K$_8$FeSb$_7$S$_{16}$ (P-1, #2) by r2SCAN+rVV10 -> largest local moment 3.50 μ_B, volume magnetization μ$_{0M}$ 0.00 T, energetic preference for ferromagnetism over the lowest-lying alternative ordering -191 meV per magnetic atom
In$_9$Sn$_7$OTe$_{15}$ (R3m, #160), (02-21) surface by r²SCAN -> adsorption energy of the undissociated H$_2$O molecule with the r²SCAN meta-GGA -0.38 eV
CaLa2Gd2MgSi2O12 (I41/acd) by an estimate of Ce³⁺'s light (r2SCAN+U ΔSCF and a learned potential's force constants, scaled to measurement) -> estimated Ce³⁺ 5d→4f emission energy 2.23 eV
Ni4Th3O4 (I4/mmm) by r²SCAN (remark: the magnetic order is undecided) -> largest local moment 0.34 μ_B, volume magnetization μ$_{0M}$ 0.04 T, magnitude of the spin polarisation of the Fermi-level density of states 57 %, energetic preference for ferromagnetism over the lowest-lying alternative ordering 0.0 meV per magnetic atom
Sc$_3$Hf$_5$N$_8$ (R-3m, #166) by r²SCAN -> ΔH$_f$ -2.06 eV/atom
Ca$_6$Ga$_2$As$_2$Se$_5$ (R3m, #160) by r2SCAN+rVV10 -> bulk elastic modulus 55 GPa
Hg$_5$Cd$_{12}$GeSe$_6$S$_{12}$ (Cm, #8), (010) surface by r2SCAN+rVV10 -> surface energy σ 0.41 J/m^2
TiTeO$_5$ (P2$_1$/c, #14), (010) surface by r2SCAN+rVV10 -> semi-local DFT ionization potential (IP) 8.60 eV, E$_{vac}$ − E$_{CBM}$ (semilocal DFT) 6.11 eV
MgTiO3 (Ibca), neutral O vacancy, O-rich by r²SCAN -> formation energy E$_f$ 5.64 eV
Mg$_2$CuZn$_3$ (P4$_3$32, #212), (211) surface by r²SCAN -> surface energy σ 1.22 J/m^2
Rb$_2$Nb$_{40}$Sb$_{11}$Te$_4$I$_2$ (Imm2, #44) by r2SCAN+rVV10 -> net magnetization 0.00 μB/atom
Cu7Se4 (I41) by r²SCAN -> net magnetization 0.00 μB/atom
1H-CaAlSi, (11-22) surface by r²SCAN -> work function 3.89 eV
CsRbZn$_8$Sb$_2$Te$_6$O$_{32}$ (P-1, #2) by r²SCAN -> ΔH$_f$ -1.37 eV/atom
Rh$_6$In$_3$BiS$_4$ (P2/m, #10) by HSE -> net magnetization 0.00 μB/atom
SrZnSe$_2$ (Pnma, #62) by r²SCAN -> ΔH$_f$ -1.53 eV/atom